Computed values

| Formula | System | Theory | Remark | Result |
|---|---|---|---|---|
| bromine-passivated Si(100)-2×1 surface with a single Br on every dimer atom | - | r2SCAN ΔSCF on r2SCAN+rVV10 geometries | its lab check passed, but had no case like this | bulk-like Si 2p3/2 binding energy at about 6 Å depth (vacuum-level reference, calibrated using one measured line) 104.68 eV |
| dehydrated amorphous SiO2 surface exposing strained silicon atoms and bearing 1.4 free OH groups per square nanometer | surface Si atom (bonded to 3 O, and to N of the adsorbate; 0.9 Å below the adsorbate-free surface's top heavy atom) beside reacted Zr(NEtMe)4 (split into C9H24N3Zr (on O and Si) and C3H8N (on Si)), surface coverage 0.69 nm⁻² | HSE06 ΔSCF on r2SCAN+rVV10 geometries | its lab check passed, but had no case like this; one small patch, and a learned potential made the glass; the surface is metastable, as it has a lower form; other products may be lower | Si 2p3/2 core-level binding energy (CLBE, from the surface's pre-adsorption vacuum level, aligned to one measured peak) 107.13 eV; EB(Si 2p3/2) − EB(substrate Si 2p3/2) -1.72 eV |